{"formula": "La2PdNiSb2", "sg": "P-6m2", "xc": "HSE06", "volume [A^3/atom]": 24.5}
{"formula": "trigonal CaSn₂S₃", "sg": "P-3m1, no. 164", "xc": "HSE06", "onset of the high-absorption region (α ≥ 10/μm) [eV]": 2.374, "R(589 nm) [%]": 33.45, "n at 589 nm": 3.733, "extinction coefficient k at 589 nm": 0.193, "n at 193 nm": 1.186, "extinction coefficient k at 193 nm": 2.151}
{"formula": "monoclinic InAl₃BP₅", "sg": "Cm, no. 8", "xc": "SCAN", "average electron effective mass [m0]": 0.44}
{"formula": "tetragonal Sc₄Sb₂PS", "sg": "P4/mmm, no. 123", "case": "in the Sc₄Sb₂PSe lattice", "xc": "optB88-vdW", "calculated band gap Eg [eV]": 0.00}